First-principles data

Li2SrS2 (Pnma), point defect v_S / the study of a defect in DD-RSH-CAM (with r2SCAN's lattice and size correction) / anion vacancy's donor level below the conduction-band bottom, by DD-RSH-CAM: 1.42 eV / defect's deepest level by DD-RSH-CAM, from the nearer band edge: 2.25 eV
MgCN2 (R-3m), point defect v_N / the study of a defect in DD-RSH-CAM (with r2SCAN+rVV10's lattice and size correction) / anion vacancy's donor level below the conduction-band bottom, by DD-RSH-CAM: 1.76 eV / defect's acceptor level by DD-RSH-CAM, above the valence-band top: 5.40 eV / defect's deepest level by DD-RSH-CAM, from the nearer band edge: 1.76 eV